First-principles data

At the rev-vdW-DF2//r2SCAN+rVV10 level, the reaction MoO2Cl2 → MoO2Cl2* (between the inhibitors) at a full inhibitor layer of butanoic acid (bound by nPrCOOH → C4H7O* + O* + ½ H2; 3.9 per nm²) on clean Mo(110) (simulation cell cross-section 1.54 nm²) (remark: not checked against measurements; the inhibitors move aside, over an unknown barrier) shows a reaction energy (from the separated reactants to the adsorbed products) of -1.80 eV.
According to rev-vdW-DF2, the decomposition of surface-bound CHOH to surface-bound COH and hydrogen adatom on Ru(10-11) (remark: not checked against measurements) has a reaction energy (each species adsorbed separately) of -1.10 eV.
According to r2SCAN+rVV10//rev-vdW-DF2, the reaction IrCp(CO)2* + O* → Ir(cyclo[CCHCHCHCH])(CO)2* + OH* on Ir(211) (remark: this method puts whole depositions too far uphill; a pose with a barely broken bond is lower) has a reaction energy (each species adsorbed separately) of -0.57 eV.
According to ωB97M-V//r2SCAN+rVV10, the reaction Ru(tmm)(CO)3 → Ru(tmm)(CO)2* + CO (Ru(tmm)(CO)3 = tricarbonyl(trimethylenemethane)ruthenium) on (101) surface of α-cristobalite SiO<sub>2</sub> with an areal chlorine density of 4.9 nm⁻² (simulation cell cross-section 1.63 nm²) (remark: not checked against measurements) has a reaction energy (from the separated reactants to the adsorbed products) of 0.84 eV, a reaction energy (from the separated reactants to the separated products) of 1.01 eV and a desorption energy of the gaseous product of 0.18 eV.